Computed values

| formula | case | theory | shortest Na–O bond length, q = -2 [Å] | Na displacement from the ideal lattice site, charge state -2 [Å] |
|---|---|---|---|---|
| cubic scandium oxide | Na-on-Sc substitution, site 8a, first coordination shell 6 × O, average site–O distance 2.12 Å | DFT-HSE06 | 2.31 | 0.01 |